formula  symmetry  system  functional  frequency below which heat is carried (50%) [cm-1]  frequency below which heat is carried (90%) [cm-1]
CeVO4  I4_1/amd  at T = 300 K  r²SCAN+U  61  162
Cs2VF4  I4/mmm  at T = 300 K  r²SCAN+U  36  227
CoSi3P3  P2_1  at T = 300 K  r2SCAN meta-GGA  96  171
BaPd(SeO3)2  C2/c  at T = 300 K  r2SCAN meta-GGA  40  264
apatite-type Ba2La3Si3O12F  -  at T = 300 K  r2SCAN meta-GGA  44  121
ZnBeS2  P3m1  at T = 300 K  r2SCAN meta-GGA  65  197
MnPtS4  C2/m  at T = 300 K  r²SCAN+rVV10  81  139
CoMn2O6  C2/m  at T = 600 K  r²SCAN+U+rVV10  151  312
NiNb2O6  P321  at T = 300 K  r²SCAN+U  64  200
MnOSe  Pnma  at T = 300 K  r²SCAN+rVV10  67  132
NiInTeO6  P4_2nm  at T = 600 K  r²SCAN+U  86  212
Ni2P5O15  P2/c  at T = 600 K  r²SCAN+U  60  194
MgGaRhO4  P4122  at 300 K  r2SCAN meta-GGA  66  124
Mg2Se3O8  C2/c  at T = 300 K  r2SCAN meta-GGA  47  246
BiGa3(BO3)4  R32  at T = 300 K  r2SCAN meta-GGA  74  215
SrPS4  P-1  at 300 K  r²SCAN+rVV10  31  128
inverse spinel MgGa2O4  Imma  at T = 300 K  r2SCAN meta-GGA  81  188
ordered BaSe0.5S0.5  R-3m  at T = 300 K  r²SCAN+rVV10  51  93
ScSiTe3  P-31m  at T = 300 K  r²SCAN+rVV10  38  70
Na8HfSb4  Fd-3m  at T = 300 K  r²SCAN+rVV10  23  73
Nb5B6  Cmmm  at 600 K  r2SCAN meta-GGA  164  218
Rb2AgPS4  P-1  at T = 300 K  r²SCAN+rVV10  23  91
Ca2NbO3N  Cmc2_1  at T = 300 K  r2SCAN meta-GGA  68  207
CaIn2O4  Pnma  at T = 300 K  r2SCAN meta-GGA  70  215